## Fe2Ni3 in No. 12
LDA results
density of states within about 0.2 eV of the Fermi level: 1.129 states/eV per atom
largest spin moment on one atom: 2.339 μB

## nickel disilicide, (111)-cut slab, ca. 12 Å thick
revPBE results
density of states within about 0.2 eV of the Fermi level: 0.302 states/eV per atom

## Cu2S, (001) film, about 8 Å thick, with Au for the outermost Cu
HSE06 results
calculated band gap: 1.91 eV

## TiSn3S8 in R-3m
optB86b-vdW results
calculated band gap: 0.43 eV

## Rb2Pd3Se4 in No. 70
PBEsol results
volume: 26.4 Å³/atom

## ZrPtSi(001) surface in No. 62, 11.3 Å slab
rev-vdW-DF2 results
remark: doubtful: it includes the strain energy of another functional's geometry
surface energy: 2.58 J/m2

## mercuric sulfide(10-10) surface in No. 186, 7.4 Å slab
r2SCAN+D3(BJ) results
remark: doubtful: it includes the strain energy of another functional's geometry
surface energy: 0.37 J/m2

## LaY3Al4O12 in Im-3m
PBE results
hole mass (harmonic mean over directions): 0.789 m_e